First-principles data

PtIn2 (111) (Fm-3m)/VIr3 (111) (Pm-3m) / r2SCAN+rVV10 / ideal work of separation (W_sep): 2.88 J m-2 / shortest film–substrate distance: 2.74 Å / V_CPD: -1.33 eV